crystal  space group  system  functional  result
K3Ta2PbO9  P-3m1  Rb on the K site (site 1 of 2), 1 in every 6 substituted  DFT-PBEsol  electronic density of states near the Fermi level (within about 0.4 eV) 0.466 states/eV per atom
Hf2MnPd9  P4/mmm  neutral Mn(Hf) defect, 24-atom simulation cell  DFT-r2SCAN  electronic density of states near the Fermi level (within about 0.4 eV) 0.619 states/eV per atom; spin polarization around the Fermi energy 0.72 %; net spin magnetisation per cell 13.67 μ_B; largest on-site spin moment 4.343 μ_B